First-principles data

PET-OMAD-S (machine-learned potential) gives B4 magnesium selenide a lowest optical phonon at the zone centre (negative if imaginary) of 42.08 cm⁻¹.